Simulation summary

With r2SCAN, we obtain for CaCuZn3 (space group Cmcm) a reflectivity (450 nm) of 64 %, a reflectivity (550 nm) of 62 %, a reflectivity (633 nm) of 67 % and a reflectivity (650 nm) of 68 %.